PBE0-D3(BJ)//ωB97X-D3(BJ) gives the gas-phase ion-pair dissociation e⁻ + MoI₃ → MoI₂⁺ + I⁻ + e⁻ (remark: not checked against measurements) a reaction threshold energy from thermochemistry at 0 K of 7.76 eV. r2SCAN-D4//ωB97X-D3(BJ) predicts that the gas-phase dissociative ionization e⁻ + SnCl4(PMe3) → SnCl3(PMe3) + Cl⁺ + 2 e⁻ (remark: not checked against measurements) has a reaction threshold energy from thermochemistry at 0 K of 16.33 eV. PBE0-D3(BJ)//ωB97X-D3(BJ) gives the gas-phase dissociative electron attachment e⁻ + SiHFClBr → SiHFCl⁻ + Br (remark: not checked against measurements) a reaction threshold energy from thermochemistry at 0 K of 2.07 eV. PBE0-D3(BJ)//ωB97X-D3(BJ) predicts that the process F₃NO(g) + e⁻ → NF₃(g) + O⁺(g) + 2e⁻ (remark: not checked against measurements) has a reaction threshold energy from thermochemistry at 0 K of 16.89 eV. B2GP-PLYP-D3(BJ)//ωB97X-D3(BJ) gives the gas-phase dissociative ionization e⁻ + GaMe2I → GaMe2 + I⁺ + 2 e⁻ (remark: not checked against measurements) a reaction threshold energy from thermochemistry at 0 K of 13.74 eV. r2SCAN-D4//ωB97X-D3(BJ) gives the gas-phase dissociative ionization e⁻ + Sn(tBu)(NMe2)3 → Sn(NMe2)3⁺ + tBu + 2 e⁻ (remark: not checked against measurements) a reaction threshold energy from thermochemistry at 0 K of 8.19 eV. B2GP-PLYP-D3(BJ)//ωB97X-D3(BJ) gives dissociative electron capture by gaseous TeI₃ to give TeI₂ + I⁻ (remark: not checked against measurements) a reaction threshold energy from thermochemistry at 0 K of -2.26 eV. r2SCAN-D4//ωB97X-D3(BJ) predicts that the gas-phase DEA reaction NHCl + e⁻ → NCl⁻ + H (remark: not checked against measurements) has a reaction threshold energy from thermochemistry at 0 K of 2.63 eV. ωB97M-V//ωB97X-D3(BJ) gives the gas-phase dissociative ionization e⁻ + Rh(acac)(cod) → Rh(acac)⁺ + cod + 2 e⁻ (acac: acetylacetonato, cod: 1,5-cyclooctadiene) (remark: not checked against measurements) a reaction threshold energy from thermochemistry at 0 K of 10.56 eV. B2GP-PLYP-D3(BJ)//ωB97X-D3(BJ) gives the reaction IrH(CO)₂(g) + e⁻ → Ir(CO)₂⁺(g) + H(g) + 2e⁻ (remark: not checked against measurements; a ground state's spin is unsure) a reaction threshold energy from thermochemistry at 0 K of 11.29 eV. PBE0-D3(BJ)//ωB97X-D3(BJ) gives OH⁻ formation from Ti(OH)₃ by gas-phase DEA with loss of neutral Ti(OH)₂ (remark: not checked against measurements) a reaction threshold energy from thermochemistry at 0 K of 3.38 eV. ωB97M-V//ωB97X-D3(BJ) predicts that the gas-phase dissociative ionization e⁻ + Mo(NtBu)2(NMe2) → Mo(NtBu)2⁺ + NMe2 + 2 e⁻ (remark: not checked against measurements) has a reaction threshold energy from thermochemistry at 0 K of 9.87 eV.